Calculated properties

Task: estimate the r²SCAN result for plutonium silicide (Pu2Si3) (Fmmm) (wavelength: 555, thickness: 200).
Answer: CIELAB b* 2, chroma in the L*a*b* color space 2, total solar absorptance of a smooth, flat surface 50 %, light transmittance τ_v of a layer of thickness 200 nm under daylight illumination 0.00 %, width of the hyperbolic energy window 0.00 eV and ΔR between polarizations at 555 nm 5 points